Within DFT (r2SCAN), WPt (space group #38) is found to have a DOS(EF) (with SOC) of 0.56 per eV per atom and an atomisation energy per atom including spin-orbit effects of 6.54 eV per atom. Zr2Pt (space group #140) was studied in DFT (r2SCAN), where its ħω_p equals 2.44 eV, its root-mean-square Fermi velocity equals 2.20 ×10⁵ m/s, its ρλ equals 20.3 ×10⁻¹⁶ Ω m², its ħω_p,min equals 2.31 eV, its maximum plasma frequency equals 2.67 eV and its ρλ along the most favorable axis equals 18.8 ×10⁻¹⁶ Ω m². Within DFT (r2SCAN), Na3CdF6 (space group #148) is found to have a spontaneous magnetization of 0.080 T and a Fermi-level spin polarization of -100 %. LiCaP3O9 (space group #2) was studied in DFT (r2SCAN), where its magnitude of CQ(Ca) equals 3.20 MHz and its highest zero-field quadrupole resonance frequency of the Ca nuclei equals 0.676 MHz. CsRb2I2Br (space group #139) was studied in r2SCAN+rVV10, where its E_form equals -1.8 eV per atom. Ga2Al2Sn (space group P4/mbm) was studied in DFT (r2SCAN), where its mean Ga Bader volume equals 20.9 Å³, its mean Al Bader volume equals 14.7 Å³ and its mean Sn Bader volume equals 24.3 Å³. Within hybrid DFT (HSE06), Cs2CeCo2O6 (space group #166) is found to have a calculated Eg^dir of 3.33 eV. Within DFT (r2SCAN), Sc2Cu3Ag (space group P4mm) is found to have a perceptual lightness L* of 74, an a* value of -5, a b* (CIELAB color) of -1 and a chroma (C*ab) of 5. DyMnSi (space group #62) was studied in DFT (r2SCAN) (remark: 4f levels left out), where its calculated band gap Eg equals 0.0 eV. LaYIr (space group C2/m) was studied in DFT (r2SCAN), where its real dielectric function ε1(633 nm) equals 1.1 and its imaginary part of the dielectric function at 633 nm equals 13. MgNi4Al3 (space group #166) was studied in DFT (r2SCAN) (remark: metallic, and in good metals electrons carry most of the heat), where its K/μ equals 2.11, its longitudinal speed of sound equals 6.55 km/s, its transverse elastic wave velocity vt equals 3.53 km/s, its average elastic wave velocity vm equals 3.94 km/s, its characteristic Debye temperature Θ equals 510 K and its minimum lattice thermal conductivity κ_min equals 1.4 W/mK. Within DFT (r2SCAN), Ba2ZnRhO6 (space group #225) is found to have an elastic stiffness constant C11 of 197 GPa, an elastic stiffness constant C12 of 107 GPa and an elastic stiffness constant C44 of 82.3 GPa. Within DFT (r2SCAN), Ni5RhPt6 (space group #71) is found to have a ⟨q_Bader⟩(Ni) of 0.44 e, a ⟨q_Bader⟩(Rh) of 0.14 e and a ⟨q_Bader⟩(Pt) of -0.39 e. Within DFT (r2SCAN), InV4Se8 (space group #216) is found to have a net magnetic moment μ of 0.5 μB/atom. Ca2C2At (space group #15) was studied in DFT (r2SCAN), where its nearest-neighbour spacing d(C–C) equals 1.29 Å, its shortest Ca–C distance equals 2.44 Å and its shortest Ca–At distance equals 3.37 Å. Within r2SCAN+rVV10, C6H10N2S2 (space group #15) is found to have a shortest C–H distance of 1.09 Å, a shortest C–N distance of 1.33 Å and a shortest C–S distance of 1.67 Å. C15H12N2O2S (space group #4) was studied in r2SCAN+rVV10, where its calculated band gap Eg equals 2.9 eV. Tl2InGaBr4 (space group #10) was studied in r2SCAN+rVV10, where its ΔE(VB1–VB2) equals 0.56 eV. Ba2HgSb2 (space group #36) was studied in r2SCAN+rVV10 shifted to the HSE06 gap, where its refractive index na at 589 nm equals 4.48, its refractive index along the b axis at 589 nm equals 4.16 and its refractive index nc at 589 nm equals 4.34. Within DFT (r2SCAN), InVSe3 (space group #11) is found to have a principal component of the electric field gradient at the indium site of -13.7 ×10²¹ V/m², an EFG asymmetry (In) of 0.12, a magnitude of CQ(In) of 256 MHz, a highest zero-field quadrupole resonance frequency of the In nuclei of 42.7 MHz, a principal component of the electric field gradient at the vanadium site of 4.34 ×10²¹ V/m² and an EFG asymmetry (V) of 0.14. Within DFT (r2SCAN), IrPd8 (space group #139) is found to have an elastic stiffness constant C11 of 301 GPa, an elastic stiffness constant C12 of 120 GPa, an elastic stiffness constant C13 of 168 GPa, an elastic stiffness constant C33 of 250 GPa, an elastic stiffness constant C44 of 96.0 GPa and an elastic stiffness constant C66 of 43.4 GPa. Within r2SCAN+U+rVV10 shifted to the HSE06 gap, Pb2FeO2BrCl (space group #8) is found to have a principal refractive index at 589 nm (axis nearly normal to the ab plane) of 2.27, a refractive index along the b axis at 589 nm of 2.33 and a refractive index n at 4° from [100] (λ = 589 nm) of 2.37. YPdIn2 (space group #107) was studied in DFT (r2SCAN), where its V/N equals 22 Å3/atom. La8CoIr3 (space group #166) was studied in r2SCAN+rVV10, where its site-projected magnetic moment of Co equals -0.08 Bohr magnetons. Cs3Pm2BiS6 (space group #12) was studied in r2SCAN+rVV10, where its per-atom electron population of the occupied Cs(5p) states equals 6.0, its cesium 5p band centre (filled states only, valence band top at zero) equals -7.96 eV, its per-atom electron population of the occupied Pm(5d) states equals 1.8, its per-atom electron population of the occupied Bi(6s) states equals 2.0, its bismuth 6s band centre (filled states only, valence band top at zero) equals -9.40 eV and its per-atom electron population of the occupied Bi(6p) states equals 2.1. Within DFT (r2SCAN), Cu2Zn3(SO4)2(OH)6·4H2O (space group P-1) is found to have an electron effective mass me* along the b direction of 17 mₑ. Within DFT (r2SCAN), pyrochlore Cd2Sb2O7 is found to have a ΔE(VB1–VB2) of 0.00 eV. Within DFT (r2SCAN), CoNi7Pt4 (space group P-1) is found to have a site-projected magnetic moment of Co of 2.13 Bohr magnetons. WCo5Pt6 (space group #65) was studied in DFT (r2SCAN), where its mean W Bader volume equals 12.5 Å³, its mean Co Bader volume equals 10.2 Å³ and its mean Pt Bader volume equals 16.8 Å³. SrCa2FeH8 (space group #164) was studied in DFT (r2SCAN), where its per-atom electron population of the occupied Fe(3d) states equals 7.2, its iron 3d band centre (filled states only, valence band top at zero) equals -0.60 eV, its per-atom electron population of the occupied H(1s) states equals 1.5 and its hydrogen 1s band centre (filled states only, valence band top at zero) equals -2.96 eV. Within DFT (r2SCAN), Y8NiAu2 (space group #12) is found to have a bulk modulus K of 56 GPa. Within r2SCAN+rVV10, TlBiGeS4 (space group #14) is found to have a calculated min. direct gap (incl. SOC) of 1.58 eV.